Simulation summary

r2SCAN on r2SCAN+rVV10 geometries predicts that a C atom (bonded to H, 2 C and Mo; C-C 1.39 to 1.42 Å, C-Mo 2.40 Å; one of 5 alike) of intact adsorbed Mo(C6H6)2 on bare Ru(0001) slab (adsorbed at a surface density of 0.99 × 10¹⁴ per cm²) (remark: partly dissociated, with a bond stretched by over 18%; at best metastable, as a reacted form is lower) has a net Bader charge of the carbon atom in the ground state of -0.09 e and a max–min spread in initial-state C 1s chemical shifts among like atoms of 0.28 eV.
r2SCAN+rVV10//rev-vdW-DF2 gives hydrogen atom adsorbed on Al/Ir-terminated IrAl (110) at a N(CH3)2 precoverage of 2.9 per nm² (simulation cell of 1.02 nm² in the surface plane) (remark: the same calculation in rev-vdW-DF2 missed its lab check on clean surfaces) a formation energy relative to H2(g) of -0.88 eV and an E_ads − E_ads(clean surface), positive if weaker of -0.14 eV.
rev-vdW-DF2//r2SCAN+rVV10 predicts that the etch step (*GeH)(*Si)2SiH + HCl(g) → (*Si)2SiHCl + *GeH2 (HCl breaking the Si-Ge dimer bond) on dimerized Si0.5Ge0.5(100)-(2×1) with all dimer atoms singly capped by hydrogen (Si site, nearest neighbors before the step: H 1.49 Å, Si 2.35 Å, Si 2.36 Å, Ge 2.46 Å, bond broken: 2.46 Å, cell area: 1.22 nm²) (remark: not checked against measurements; one random arrangement of the alloy) has an E_ads of the reactant (negative if bound) of -0.16 eV and an E(product) − E(separated reactants) of -0.84 eV.
rev-vdW-DF2 predicts that the band of the twist of NH2 bonded to two Rh (2 modes per cell) at the reacting site after the step N2H4 → NH2* + NH2* (N2H4 dissociates at its N-N bond) on bare Rh(111) (1.0 nm² cell) (remark: not checked against measurements; the product may have lower forms) has an IIR per cell (E ⊥ surface) of 0.0 km/mol.
r2SCAN+rVV10 predicts that the removal of one surface atom as GeH2(g) on Ge(100)-(2×1) slab with one H per dimer atom, after 0.8 HF molecules per nm² are adsorbed (lateral cell area of 1.28 nm²) (remark: not checked against measurements; a rebuilt layer, which a real surface needn't reach; an upper bound) has a minimum removal energy over the sites sampled, any ligands coming from the surface of 3.98 eV.
rev-vdW-DF2 gives the reaction Al(dmap)Cl2* → Al(dmap)Cl* + Cl* on Al-terminated NiAl(100) (dmap: 1-dimethylamino-2-propoxide) (remark: this method missed its lab check) a barrier height from the adsorbed reactant to the transition state of 0.06 eV and an energy of the activated complex relative to the reactant in the gas phase of -2.56 eV.
ωB97M(2) with measured sublimation enthalpies and rev-vdW-DF2's formation energy of the solid predicts that the reaction 3 Al(CH3CH(CH2)CH3)3(g) + Ni(CO)4(g) → NiAl3(s) + 9 CH3C(CH2)CH3(g) + 4 CO(g) + 9/2 H2(g) (remark: the same calculation in ωB97M-V missed its lab check) has a heat of reaction at 298 K (ΔH) of 8.52 eV.
r2SCAN+rVV10 predicts that the band of the bend of OH bonded to Hf and Si (one mode per cell) at the reacting site before the step O-HfCl3* + H2O2 → O-HfCl2(OOH)* + HCl (earlier: HfCl4 binds at O-H and loses Cl as HCl) on α-cristobalite SiO2(101) surface with 4.9 single silanol groups per nm² (lateral cell size 1.6 nm²) (remark: such values missed their lab check in r2SCAN+rVV10) has a band position (harmonic approximation) of 1136 cm-1 and a harmonic wavenumber with deuterium substituted for hydrogen of 870 cm-1.